With DFT (r2SCAN), we obtain for MoZn2Al in P4/mmm a reflectance trough wavelength of 500 nm and a R_min at the reflectivity dip of 38 %.
Calculations on Ba₂Pd₅Ga₄ in Fmmm, no. 69 with DFT (r2SCAN) yield a reflectance trough wavelength of 420 nm and a R_min at the reflectivity dip of 34 %.
With DFT (r2SCAN), we obtain for V₉Mn₂ in C2/m, no. 12 a reflectance trough wavelength of 420 nm and a R_min at the reflectivity dip of 56 %.
Calculations on La2NiSn3 in Cm with DFT (r2SCAN) yield a reflectance trough wavelength of 450 nm and a R_min at the reflectivity dip of 48 %.
Calculations on MgPdSn in Pnma, no. 62 with DFT (r2SCAN) yield a reflectance trough wavelength of 480 nm and a R_min at the reflectivity dip of 46 %.
With DFT (r2SCAN), we obtain for LaAuPb in P6₃/mmc, no. 194 a reflectance trough wavelength of 420 nm and a R_min at the reflectivity dip of 41 %.
Calculations on Mg₃IrAg in Cmcm, no. 63 with DFT (r2SCAN) yield a reflectance trough wavelength of 480 nm and a R_min at the reflectivity dip of 48 %.
With DFT (r2SCAN), we obtain for SrRhN in P4₂/mmc, no. 131 a reflectance trough wavelength of 520 nm and a R_min at the reflectivity dip of 33 %.
Calculations on Nb₃Au₂ in I4/mmm, no. 139 with DFT (r2SCAN) yield a reflectance trough wavelength of 650 nm and a R_min at the reflectivity dip of 54 %.
Calculations on CaBiO₃ in Pnma, no. 62 with DFT (r2SCAN) yield a reflectance trough wavelength of 420 nm and a R_min at the reflectivity dip of 9 %.
Calculations on Ca₃MgAu₆Ge₄ in Imm2, no. 44 with DFT (r2SCAN) yield a reflectance trough wavelength of 570 nm and a R_min at the reflectivity dip of 50 %.
Calculations on Sr₂Pd₃ in Immm, no. 71 with DFT (r2SCAN) yield a reflectance trough wavelength of 730 nm and a R_min at the reflectivity dip of 44 %.